DFT results

## adsorbed ZnF on Ru(0001)
rev-vdW-DF2 results
remark: this method missed its lab check
formation energy w.r.t. Zn(s) + HF(g) + H$_{2}$(g): -1.04 eV